Computed values

Yb:ZrO2 in the antipolar Pbca phase, 6.25 cation% Yb, with compensating V_O on 1.56% of O sites, zero stress, one Zr30Yb2O63 special quasirandom structure (SQS)
functional: LDA
remark: not checked against measurements
shortest pseudocubic lattice parameter: 4.999 angstrom
second-longest pseudocubic lattice parameter: 5.055 angstrom
max(apc, bpc, cpc): 5.216 angstrom

P42/nmc HfO2 containing 12.5 cation% Y, 6.25 cation% Ge and compensating vacancies on 3.12% of O sites, zero stress, one Hf26Y4Ge2O62 special quasirandom structure (SQS)
functional: r2SCAN+rVV10
remark: not checked against measurements; the tetragonal cell is distorted, and is tetragonal only on average
shortest pseudocubic lattice parameter: 5.079 angstrom
second-longest pseudocubic lattice parameter: 5.109 angstrom
max(apc, bpc, cpc): 5.123 angstrom

t-ZrO2:Ba (P42/nmc) with 3.12% Ba on the cation sublattice and 1.56% charge-compensating V_O on the O sublattice, in-plane lattice fixed to the polar phase's (001) plane at +1% biaxial strain, most stable orientation of this phase, one Zr31BaO63 special quasirandom structure
functional: LDA
remark: not checked against measurements; the tetragonal cell is distorted, and is tetragonal only on average
shortest pseudocubic lattice parameter: 5.036 angstrom
second-longest pseudocubic lattice parameter: 5.067 angstrom
max(apc, bpc, cpc): 5.284 angstrom

Mn-substituted m-phase ZrO2 (P21/c) with a Mn cation fraction of 6.25% and a compensating O-vacancy fraction of 3.12%, zero stress, one Zr30Mn2O62 special quasirandom structure (SQS)
functional: LDA
remark: not checked against measurements
shortest pseudocubic lattice parameter: 5.096 angstrom
second-longest pseudocubic lattice parameter: 5.164 angstrom
max(apc, bpc, cpc): 5.248 angstrom

monoclinic ZrO2, space group P21/c, with Ce substituted on 6.25% of the cation sublattice, in-plane lattice fixed to the polar phase's (001) plane at 0% biaxial strain, most stable orientation of this phase, one Zr30Ce2O64 special quasirandom structure
functional: r²SCAN
remark: not checked against measurements
shortest pseudocubic lattice parameter: 5.098 angstrom
second-longest pseudocubic lattice parameter: 5.305 angstrom
max(apc, bpc, cpc): 5.334 angstrom

monoclinic (P21/c) Hf0.5Zr0.5O2 where Gd and Ce occupy 6.25% and 3.12% of the cation sites and compensating vacancies occupy 1.56% of the O sites, zero stress, one Zr15Hf14Gd2CeO63 special quasirandom structure (SQS)
functional: LDA
remark: not checked against measurements
shortest pseudocubic lattice parameter: 5.121 angstrom
second-longest pseudocubic lattice parameter: 5.181 angstrom
max(apc, bpc, cpc): 5.268 angstrom

t-ZrO2:Gd (P42/nmc) with 6.25% Gd on the cation sublattice and 1.56% charge-compensating V_O on the O sublattice, in-plane lattice fixed to the polar phase's (111) plane at -2% biaxial strain, most stable orientation of this phase, one Zr30Gd2O63 special quasirandom structure
functional: r²SCAN
remark: not checked against measurements
shortest pseudocubic lattice parameter: 5.102 angstrom
second-longest pseudocubic lattice parameter: 5.115 angstrom
max(apc, bpc, cpc): 5.237 angstrom

monoclinic P21/c ZrO2 co-doped with In (6.25%) and Ta (6.25%) on the cation sublattice, zero stress, one Zr28In2Ta2O64 special quasirandom structure (SQS)
functional: LDA
remark: not checked against measurements
shortest pseudocubic lattice parameter: 5.077 angstrom
second-longest pseudocubic lattice parameter: 5.175 angstrom
max(apc, bpc, cpc): 5.234 angstrom

HfO2 in the non-polar Pbcn phase with Mo substituting on 12.5% of cation sites and cation vacancies on 6.25% of cation sites compensating the charge, zero stress, one Hf26Mo4O64 special quasirandom structure (SQS)
functional: r²SCAN
remark: not checked against measurements
shortest pseudocubic lattice parameter: 4.870 angstrom
second-longest pseudocubic lattice parameter: 5.210 angstrom
max(apc, bpc, cpc): 5.744 angstrom

t-HfO2:Tb (P42/nmc) with 12.5% Tb on the cation sublattice and 3.12% charge-compensating V_O on the O sublattice, zero stress, one Hf28Tb4O62 special quasirandom structure (SQS)
functional: r²SCAN
remark: not checked against measurements; the tetragonal cell is distorted, and is tetragonal only on average
shortest pseudocubic lattice parameter: 5.129 angstrom
second-longest pseudocubic lattice parameter: 5.130 angstrom
max(apc, bpc, cpc): 5.149 angstrom

t-ZrO2:Ba (P42/nmc) with 6.25% Ba on the cation sublattice and 3.12% charge-compensating V_O on the O sublattice, in-plane lattice fixed to the polar phase's (111) plane at -2% biaxial strain, most stable orientation of this phase, one Zr30Ba2O62 special quasirandom structure
functional: LDA
remark: not checked against measurements; the tetragonal cell is distorted, and is tetragonal only on average
shortest pseudocubic lattice parameter: 5.047 angstrom
second-longest pseudocubic lattice parameter: 5.087 angstrom
max(apc, bpc, cpc): 5.105 angstrom

t-Hf0.25Zr0.75O2:Gd (P42/nmc) with 12.5% Gd on the cation sublattice and 3.12% charge-compensating V_O on the O sublattice, zero stress, one Zr21Hf7Gd4O62 special quasirandom structure (SQS)
functional: r2SCAN+rVV10
remark: not checked against measurements; the tetragonal cell is distorted, and is tetragonal only on average
shortest pseudocubic lattice parameter: 5.134 angstrom
second-longest pseudocubic lattice parameter: 5.136 angstrom
max(apc, bpc, cpc): 5.160 angstrom

monoclinic (P21/c) ZrO2 with Cd on 6.25% of the cation sites and compensating vacancies on 3.12% of the O sites, stress-free, one quasi-random Zr30Cd2O62 cell
functional: HSE06
remark: not checked against measurements
shortest pseudocubic lattice parameter: 5.166 angstrom
second-longest pseudocubic lattice parameter: 5.187 angstrom
max(apc, bpc, cpc): 5.337 angstrom

antipolar orthorhombic (Pbca) HfO2 with Si on 6.25% of the cation sites, clamped to the polar phase's (001) plane at 0% biaxial strain, in its own lowest orientation, one quasi-random Hf30Si2O64 cell
functional: PBEsol
remark: not checked against measurements
shortest pseudocubic lattice parameter: 4.988 angstrom
second-longest pseudocubic lattice parameter: 5.006 angstrom
max(apc, bpc, cpc): 5.265 angstrom

Ti-substituted HfO2 with the tetragonal P42/nmc structure and an Ti cation fraction of 6.25%, in-plane lattice fixed to the polar phase's (001) plane at -1% biaxial strain, most stable orientation of this phase, one Hf30Ti2O64 special quasirandom structure
functional: PBEsol
remark: not checked against measurements; the tetragonal cell is distorted, and is tetragonal only on average
shortest pseudocubic lattice parameter: 4.949 angstrom
second-longest pseudocubic lattice parameter: 5.113 angstrom
max(apc, bpc, cpc): 5.167 angstrom

Ni:ZrO2 in the antipolar Pbca phase, 3.12 cation% Ni, with compensating V_O on 1.56% of O sites, zero stress, one Zr31NiO63 special quasirandom structure (SQS)
functional: r²SCAN
remark: not checked against measurements
shortest pseudocubic lattice parameter: 5.042 angstrom
second-longest pseudocubic lattice parameter: 5.110 angstrom
max(apc, bpc, cpc): 5.263 angstrom

antipolar o-ZrO2 (Pbca) with Ce substituted at 25% of the cation sites, zero stress, one Zr24Ce8O64 special quasirandom structure (SQS)
functional: LDA
shortest pseudocubic lattice parameter: 5.117 angstrom
second-longest pseudocubic lattice parameter: 5.140 angstrom
max(apc, bpc, cpc): 5.260 angstrom

monoclinic (P21/c) HfO2 with Ti on 25% of the cation sites, stress-free, one quasi-random Hf24Ti8O64 cell
functional: PBEsol
remark: not checked against measurements
shortest pseudocubic lattice parameter: 5.021 angstrom
second-longest pseudocubic lattice parameter: 5.108 angstrom
max(apc, bpc, cpc): 5.225 angstrom

P42/nmc ZrO2 containing 3.12 cation% Si and non-compensating O vacancies on 3.12% of the O sublattice, zero stress, one Zr31SiO62 special quasirandom structure (SQS)
functional: r2SCAN+rVV10
remark: not checked against measurements
shortest pseudocubic lattice parameter: 5.071 angstrom
second-longest pseudocubic lattice parameter: 5.072 angstrom
max(apc, bpc, cpc): 5.168 angstrom

antipolar orthorhombic (Pbca) Hf0.5Zr0.5O2 with Ca on 6.25% of the cation sites and W on 6.25% of the cation sites, stress-free, one quasi-random Hf14Zr14Ca2W2O64 cell
functional: PBEsol
remark: not checked against measurements
shortest pseudocubic lattice parameter: 5.015 angstrom
second-longest pseudocubic lattice parameter: 5.071 angstrom
max(apc, bpc, cpc): 5.230 angstrom

Ca-substituted m-phase HfO2 (P21/c) with a Ca cation fraction of 3.12% and a compensating O-vacancy fraction of 1.56%, in-plane lattice fixed to the polar phase's (111) plane at +3% biaxial strain, most stable orientation of this phase, one Hf31CaO63 special quasirandom structure
functional: r2SCAN+rVV10
remark: not checked against measurements
shortest pseudocubic lattice parameter: 4.968 angstrom
second-longest pseudocubic lattice parameter: 5.136 angstrom
max(apc, bpc, cpc): 5.325 angstrom

La-substituted m-phase HfO2 (P21/c) with a La cation fraction of 18.8% and a compensating O-vacancy fraction of 4.69%, zero stress, one Hf26La6O61 special quasirandom structure (SQS)
functional: PBEsol
remark: not checked against measurements
shortest pseudocubic lattice parameter: 5.211 angstrom
second-longest pseudocubic lattice parameter: 5.258 angstrom
max(apc, bpc, cpc): 5.342 angstrom

tetragonal (P42/nmc) HfO2 with Al on 3.12% of the cation sites, Gd on 3.12% of the cation sites and compensating vacancies on 1.56% of the O sites, stress-free, one quasi-random Hf30AlGdO63 cell
functional: HSE06
remark: not checked against measurements; the tetragonal cell is distorted, and is tetragonal only on average
shortest pseudocubic lattice parameter: 5.080 angstrom
second-longest pseudocubic lattice parameter: 5.094 angstrom
max(apc, bpc, cpc): 5.215 angstrom

antipolar o-HfO2 (Pbca) with Sn substituted at 6.25% of the cation sites, zero stress, one Hf30Sn2O64 special quasirandom structure (SQS)
functional: r2SCAN+rVV10
remark: not checked against measurements
shortest pseudocubic lattice parameter: 4.991 angstrom
second-longest pseudocubic lattice parameter: 5.048 angstrom
max(apc, bpc, cpc): 5.217 angstrom

La/Nb co-doped orthorhombic Pbcn HfO2 with 6.25% La and 6.25% Nb on the cation sites, zero stress, one Hf28La2Nb2O64 special quasirandom structure (SQS)
functional: PBEsol
remark: not checked against measurements
shortest pseudocubic lattice parameter: 4.961 angstrom
second-longest pseudocubic lattice parameter: 5.195 angstrom
max(apc, bpc, cpc): 5.678 angstrom

HfO2 in the polar orthorhombic Pca2_1 phase, film constrained in plane to the (011) net of the polar phase, biaxially strained by -2%, in its own energetically favored orientation
functional: LDA
remark: not checked against measurements
shortest pseudocubic lattice parameter: 4.984 angstrom
second-longest pseudocubic lattice parameter: 4.988 angstrom
max(apc, bpc, cpc): 5.079 angstrom

Ca-substituted m-phase Hf0.5Zr0.5O2 (P21/c) with a Ca cation fraction of 6.25% and a compensating O-vacancy fraction of 3.12%, in-plane lattice fixed to the polar phase's (111) plane at +2% biaxial strain, most stable orientation of this phase, one Hf15Zr15Ca2O62 special quasirandom structure
functional: PBEsol
remark: not checked against measurements
shortest pseudocubic lattice parameter: 4.963 angstrom
second-longest pseudocubic lattice parameter: 5.131 angstrom
max(apc, bpc, cpc): 5.326 angstrom

O-deficient antipolar orthorhombic (Pbca) ZrO2 with 4.69% of the O sites vacant, uncompensated, relaxed lattice, Zr32O61 simulation cell
functional: PBEsol
remark: not checked against measurements
shortest pseudocubic lattice parameter: 5.024 angstrom
second-longest pseudocubic lattice parameter: 5.040 angstrom
max(apc, bpc, cpc): 5.249 angstrom

Al-substituted m-phase HfO2 (P21/c) with an Al cation fraction of 6.25% and a compensating O-vacancy fraction of 1.56%, in-plane lattice fixed to the polar phase's (111) plane at +2% biaxial strain, most stable orientation of this phase, one Hf30Al2O63 special quasirandom structure
functional: r2SCAN+rVV10
remark: not checked against measurements
shortest pseudocubic lattice parameter: 4.929 angstrom
second-longest pseudocubic lattice parameter: 5.095 angstrom
max(apc, bpc, cpc): 5.257 angstrom

antipolar o-ZrO2 (Pbca) with Ge substituted at 6.25% of the cation sites, in-plane lattice fixed to the polar phase's (111) plane at -1% biaxial strain, most stable orientation of this phase, one Zr30Ge2O64 special quasirandom structure
functional: LDA
remark: not checked against measurements
shortest pseudocubic lattice parameter: 4.967 angstrom
second-longest pseudocubic lattice parameter: 5.003 angstrom
max(apc, bpc, cpc): 5.185 angstrom

t-phase ZrO2 (space group P42/nmc) with 12.5 cation% Sc and 12.5 cation% Ta, zero stress, one Zr24Sc4Ta4O64 special quasirandom structure (SQS)
functional: HSE06
remark: not checked against measurements; the tetragonal cell is distorted, and is tetragonal only on average
shortest pseudocubic lattice parameter: 5.060 angstrom
second-longest pseudocubic lattice parameter: 5.073 angstrom
max(apc, bpc, cpc): 5.256 angstrom

monoclinic (P21/c) ZrO2 with Sr on 3.12% of the cation sites and Ta on 6.25% of the cation sites, stress-free, one quasi-random Zr29Ta2SrO64 cell
functional: r²SCAN
remark: not checked against measurements
shortest pseudocubic lattice parameter: 5.157 angstrom
second-longest pseudocubic lattice parameter: 5.233 angstrom
max(apc, bpc, cpc): 5.329 angstrom